Simulation summary

With r²SCAN, we obtain for a (100)-oriented film of Ti2BC (around 9 Å in thickness, indices relative to the ordered structure's axes, outermost Ti exchanged for Mn) a work function of 4.3 eV.